- three-step thermal ALD of Ni on the Ni(111) surface with sequential NiCl2, HI and H2 exposures, doses: 10 Pa for 2 s then 100 Pa for 10 s then 100 Pa for 10 s, with 5 s purges: a mean-field microkinetic model on r2SCAN+rVV10//rev-vdW-DF2 (worse than guessing on published processes) (remark: this model missed its lab check; growth may be false or begin too cold, as the functionals may put it too far downhill; near this end, etching may be this functional's error) maximum ALD window temperature in a 50–400 °C scan 375 °C
- thermal atomic layer deposition of ruthenium on the Ru(10-11) surface with Ru(tmm)(CO)3 followed by O3 and then H2, doses: 10 Pa for 2 s then 100 Pa for 10 s then 100 Pa for 10 s, with 5 s purges, tmm: trimethylenemethane: a mean-field microkinetic model on r2SCAN+rVV10//rev-vdW-DF2 (worse than guessing on published processes) (remark: this model missed its lab check; the model has no sink for the precursor's carbon, so any that stays limits growth; no sign that the precursor is stable; saturation is unsure, as dense layers rebuild the surface) maximum ALD window temperature in a 50–400 °C scan 400 °C